Computed values

Crystal & Symmetry & System & Theory & Lowest zone-centre optic mode frequency (negative when imaginary) [1/cm] \\
\hline
tetragonal PtCu$_{2}$Al & #119 & fixed PtNi$_{2}$Al cell & DFT-r2SCAN & 126.0 \\